tetragonal K₂CdPdF₆ [#123] by r²SCAN → formation energy -2.40 eV/atom
orthorhombic LiGaSn₂ [#20], ISPIN = 1 by r²SCAN → formation energy -0.16 eV/atom
tetragonal bismuth tantalate [#88] by HSE06 → formation energy -2.18 eV/atom
tetragonal osmium tetraphosphide [#92], ISPIN = 1 by r²SCAN → formation energy -0.45 eV/atom
trigonal manganese(III) fluoride [#149] by r2SCAN+U → formation energy -2.65 eV/atom; vs measured: MnF3 (C2/c): formation enthalpy = -1071 kJ/mol (298.15 K)
Ti2CP [P63/mmc] by PBE → formation energy -1.02 eV/atom
hexagonal ScMnSi [#189] by PBE → formation energy -0.61 eV/atom
LaCuH [P4/mmm] by r²SCAN → formation energy -0.27 eV/atom
LiYRh2 [Fm-3m] by PBE → formation energy -0.46 eV/atom
hexagonal TlBiCdF₆ [#174] by HSE06 → formation energy -2.22 eV/atom
orthorhombic CaFeC₂ [#38] by r²SCAN → formation energy -0.06 eV/atom
tetragonal PrPd₂In₇ [#139] by r²SCAN → formation energy -0.54 eV/atom